Computed values

With HSE06 ΔSCF on r2SCAN+rVV10 geometries, we obtain for a C atom (in C3H9Si; bonded to 3 H and Si; one of 3 alike) of reacted SiHMe3 (split into C3H9Si (on O) and H (on Zn)) on hydroxylated w-ZnO(0001) with a bridging OH coverage of 5.6 nm⁻² (areal coverage of 0.92 per square nanometer) (remark: not checked against measurements; the slab has an unscreened polarization field; other products may be lower) a core-level C 1s binding-energy shift (relative to C bonded to 3 H and Si in gaseous SiHMe3) of -2.72 eV. Calculations on polar orthorhombic (Pca21) Hf0.75Zr0.25O2 with Ba on 3.12% of the cation sites and compensating vacancies on 1.56% of the O sites (stress-free, one quasi-random Hf23Zr8BaO63 cell, uniform polarization reversal with oxygen crossing the cation planes, through Pbcm) with GGA-PBEsol (remark: the same calculation in r2SCAN+rVV10 missed its lab check; real films switch at far lower fields) yield a homogeneous-switching coercive field from the path's steepest slope, forward of 18.7 MV/cm and an intrinsic coercive field for backward switching, from the steepest slope of the energy path of 17.6 MV/cm. With r2SCAN molecular dynamics, we obtain for one impact of a neutral 15 eV Ar atom on (100) surface of silicon, initially bare with p(2×2) buckled dimers, after addition of 13.5 fluorine atoms per square nanometer (θ = 0° from the surface normal, impact parameter b = 0.72 Å (F, height 1.0 Å) and 1.81 Å (Si, depth 0.2 Å), T_slab = 0 K, depth = 0 at the topmost host atom, negative above) (remark: one trajectory, not a mean) a nearest-neighbor distance d_NN of the projectile at 1.3 fs of 3.27 Å, a nearest-neighbor distance d_NN of the projectile at 8.9 fs of 2.64 Å, a nearest-neighbor distance d_NN of the projectile at 16.7 fs of 2.05 Å, a nearest-neighbor distance d_NN of the projectile at 25.5 fs of 1.71 Å, a nearest-neighbor distance d_NN of the projectile at 39.7 fs of 2.10 Å and a nearest-neighbor distance d_NN of the projectile at 55.8 fs of 2.30 Å. With BEEF-vdW on rescaled rev-vdW-DF2 geometries, we obtain for atomic nitrogen incorporated interstitially in tetragonal WSi2 just below its Si-terminated (112) facet (8 N adatoms per cell (9.7 nm⁻²), the most weakly bound one moved to its preferred site between 2.15 and 4.3 Å deep while the rest remain adsorbed) (remark: the same calculation in rev-vdW-DF2 missed its lab check on pure metals; the layer reconstructs the surface, and other reconstructions may be lower; reference state: metastable, as a structure with one of the layer's atoms under the surface lies lower) an energy relative to the N adatom of 2.73 eV. Calculations on Ti-doped m-Hf0.25Zr0.75O2 (P21/c), 3.12 cat% Ti (zero pressure, one Zr24Hf7TiO64 SQS) with r²SCAN yield a mean strain-clamped static permittivity, electronic plus ionic of 20.2, a lowest principal low-frequency permittivity at constant strain, electronic plus ionic of 16.4, a middle principal static relative permittivity at fixed strain of 21.1 and a largest eigenvalue of the static dielectric tensor at fixed strain of 23.2. With DD-PBE0 on HSE06 geometries, we obtain for the complex formed by an O atom occupying an As lattice site and a Si atom occupying a Ga lattice site in zinc-blende gallium(III) arsenide in F-43m (charge -1, spin 1/2, about Cs symmetry, nucleus: Ga with 3 As at 2.53 to 2.69 Å and 1 Ga at 2.84 Å, with the most spin, mean of 2 alike) (remark: this charge is never the stable one) a net spin within the atom's Voronoi cell of 0.177 electrons. With ωB97M-V/C-PCM//B3LYP-D4, we obtain for the aqueous cleavage of the Zn-O bond of Zn(OH)(H2O)2-OIn(OH)2(H2O) (a cluster model of an oxide of In, Ga, Zn or Sn, such as IGZO or ITO) by HF with H3O⁺ (3 additional explicit water molecules, 1 M preassociated etchant, incoming ligand binds to the metal first) (remark: this method missed its lab check; includes the metal's uptake of water; the metal may hold too few waters; forms with a further bridge, which can be much lower, were left out) a free energy of the pre-reaction complex with respect to the isolated reactants at 25 °C of -130.8 kJ/mol, a first transition-state free energy referenced to the reactants at infinite separation (zinc–fluorine bond formation, 25 °C) of -120.4 kJ/mol, a G_rel of the intermediate after coordination of a new non-water ligand to the metal and before bond cleavage (25 °C, reference: separated reactants) of -142.3 kJ/mol, a Gibbs free energy of TS2 (Zn–O bond cleavage) relative to the separated reactants at 25 °C of -104.6 kJ/mol and a ΔG_PC relative to isolated reactants (T = 25 °C) of -116.0 kJ/mol. Calculations on interstitial H in amorphous In-Zn oxide (In:Zn = 2:1) (168-atom sample no. 5) with r2SCAN + transition-state theory (remark: a learned potential made the glass; the activation energy is too high, to judge by measurements) yield a log D_0 (base 10, D_0 in cm²/s) from the Arrhenius relation D = D_0 exp(-E_a/kT), q = +1, 100 to 400 °C of -1.1. Calculations on SnCo in P6/mmm (CoSn-type, (0001)[-12-10] shear, other stress components relaxed) with r²SCAN (remark: run without spin, though a magnetic state lies lower at the highest stress) yield a relative volume change at 21% shear strain of 2.2 %, a relative volume change at 24.5% shear strain of 2.9 %, a relative volume change at 28% shear strain of 3.5 %, a relative volume change at 31.5% shear strain of 4.3 % and a relative volume change at 35% shear strain of 4.9 %. With r²SCAN, we obtain for an O atom (bonded to 2 In and 1 Ga at 1.80 to 2.18 Å) in amorphous indium gallium oxide with an atomic In:Ga ratio of 1:1 (defect-free quenched configuration #5) (remark: such values missed their lab check; a learned potential made the glass) an oxygen-17 quadrupolar coupling C_Q of 4.50 MHz and an electric field gradient asymmetry parameter of 0.75. Calculations on an O atom (neighbours Ga at 1.89 Å (which has 4 O), In at 2.14 Å (5 O), In at 2.15 Å (5 O); 2.33 Å from the defect) at an O vacancy with one H 3.7 Å away (charge -1; as H on metal; the missing O was bonded to 1 In, 1 Ga and 1 Zn; the metals nearest to the vacant site are In at 2.2 Å, In at 2.6 Å, Ga at 3.3 Å, Zn at 3.6 Å and Ga at 3.8 Å) in a-InGaZnO (In:Ga:Zn = 2:1:1) with HSE06 on r2SCAN geometries (remark: such values missed their lab check; a learned potential made the glass; it may ionize in a larger cell; metals trap two of the electrons, and in HSE06 such forms are almost never as stable as charge +1; includes a lasting rearrangement of the glass) yield an oxygen-17 quadrupolar coupling C_Q of 6.15 MHz and an electric field gradient asymmetry parameter of 0.43. With r²SCAN, we obtain for an In atom (bonded to 4 O; to 5 O without the defect; 3.67 Å from the defect) at an O vacancy holding one H (charge -1; as H on metal; the missing O was bonded to 1 In and 2 Ga; nearest metals In at 1.8 Å, Ga at 1.8 Å, Ga at 2.4 Å, Ga at 3.2 Å and Ga at 3.3 Å) in a-InGaZnO (In:Ga:Zn = 1:4:1) (remark: such values missed their lab check, which had only other elements; a learned potential made the glass; metals trap two of the electrons, and in HSE06 such forms are almost never as stable as charge +1) a nuclear quadrupole interaction constant C_Q(¹¹⁵In) of 374 MHz and an electric field gradient asymmetry parameter of 0.56. With r2SCAN+rVV10, we obtain for a top Cu atom (originally bonded to 4 Cl) carrying 2 Me2amd (the surface has 2 Cl fewer; Me2amd = N,N'-dimethylacetamidinate) on CuCl2(001) slab (1.67 nm² surface cell) (remark: a lower magnetic state may exist; a state is an ion pair, not a neutral adsorbed molecule; a state may be metastable; an electron also moves, which the equation doesn't show; its electronic state is in doubt) a Bader charge q of the copper atom of 1.11 e, a sum of the Bader charges of the ligands of -0.22 e, an outward relaxation of the Cu atom of 4.27 Å and a number of surface bonds retained by the Cu atom of 0. Calculations on the reaction Mo((CH3)3CN)2(N(CH3)2)2* → Mo((CH3)3CN)2(N(CH3)2)* + N(CH3)2* on Si-terminated tetragonal MoSi2(112) precovered with 4.8 CH3 per nm² (surface cell area 1.65 nm²) with harmonic transition-state theory on rev-vdW-DF2 (remark: this method missed its lab check on clean surfaces' barriers; the surface itself rearranges; the layer rearranges into a higher form than its reference, and a lower one may exist; may be too fast, as any rise to the separated fragments isn't counted) yield a log10 of the forward rate constant in s⁻¹ at 200 °C of -12.7, a log10 of the forward rate constant in s⁻¹ at 300 °C of -9.2, a log10 of the forward rate constant in s⁻¹ at 400 °C of -6.7 and a common logarithm of the reaction probability per surface collision from the gas phase at 300 °C, layer blocking not included of -23.4. Calculations on the encounter complex of Mo(C6H6)(CO)2 and CH3OH en route to the oxidative-addition product MoH(C6H6)(CH3O)(CO)2 in the gas phase (multiplicity = 1) with r2SCAN-D4//ωB97X-D3(BJ) (remark: not checked against measurements) yield a 298 K enthalpy referenced to the isolated reactants of -93.7 kJ/mol. Calculations on Ga on Cd's site at the I2 stacking fault on (0001) in CdSe in P63mc (charge +1) with r2SCAN (VASP) yield a gallium Bader net charge at the nearest site to the fault plane of 1.1 e, a distance from Ga on the site closest to the fault plane to its nearest Se neighbor of 2.454 Å, an off-center displacement of Ga at the site closest to the fault plane of 0.00 Å, a Q_Bader(Ga), far from the fault of 1.1 e, a shortest Ga–Se bond length far from the fault of 2.454 Å and an off-center displacement of Ga far from the fault of 0.00 Å.